Calculations on the (100) surface of InGa4Al in C2/m (10.2 Å film) with DFT (PBEsol) yield a nearest-neighbor distance averaged over all atoms of 2.723 angstrom, a film thickness (nucleus to nucleus) of 8.828 angstrom and a minimum nearest-neighbour distance of 2.562 angstrom. Calculations on a film with its surfaces parallel to the (100) planes of Lu-Au compound LuAu3 (approx. thickness 7 Å, Pd instead of the outermost Au) with DFT (PBEsol) yield a nearest-neighbor distance averaged over all atoms of 2.825 angstrom, a thickness between the outermost atoms of 4.752 angstrom and a nearest-neighbour distance from a substitution site to the rest of the slab of 2.796 angstrom. With r2SCAN meta-GGA, we obtain for monoclinic Ru-Ni compound Ru4Ni3(0 0 1) surface in #12 (7.6 Å thick) a nearest-neighbor distance averaged over all atoms of 2.513 angstrom, a film thickness (nucleus to nucleus) of 6.407 angstrom and a minimum nearest-neighbour distance of 2.507 angstrom. With HSE06 hybrid DFT, we obtain for the (11-20) surface of Mg2Cd3SSe4 in R3m (8.4 Å film) a nearest-neighbor distance averaged over all atoms of 2.527 angstrom, a film thickness (nucleus to nucleus) of 6.970 angstrom and a minimum nearest-neighbour distance of 2.385 angstrom. Calculations on rhombohedral HgSbAs(11-20) surface in #160 (7.8 Å thick) with DFT (PBEsol) yield a nearest-neighbor distance averaged over all atoms of 2.737 angstrom, a film thickness (nucleus to nucleus) of 6.769 angstrom and a minimum nearest-neighbour distance of 2.605 angstrom. Calculations on the (1 0 0) face of monoclinic RbSnCl3 (rubidium tin trichloride) in #11 (22.0 Å thick) with HSE06 hybrid DFT yield a nearest-neighbor distance averaged over all atoms of 2.675 angstrom, a film thickness (nucleus to nucleus) of 20.77 angstrom and a minimum nearest-neighbour distance of 2.473 angstrom. With r2SCAN meta-GGA, we obtain for the (0 1 0) face of monoclinic calcium zinc arsenide (Ca3Zn2As4) in #12 (6.2 Å thick) a nearest-neighbor distance averaged over all atoms of 2.571 angstrom, a film thickness (nucleus to nucleus) of 4.517 angstrom and a minimum nearest-neighbour distance of 2.339 angstrom. With DFT (PBEsol), we obtain for a film with its surfaces parallel to the (010) planes of Ni-Al compound Ni5Al (thickness ≈ 11 Å, indexed as {110} in the underlying cubic cell, Cu substituted for the outermost Ni) a nearest-neighbor distance averaged over all atoms of 2.438 angstrom, a thickness between the outermost atoms of 9.864 angstrom and a nearest-neighbour distance from a substitution site to the rest of the slab of 2.460 angstrom.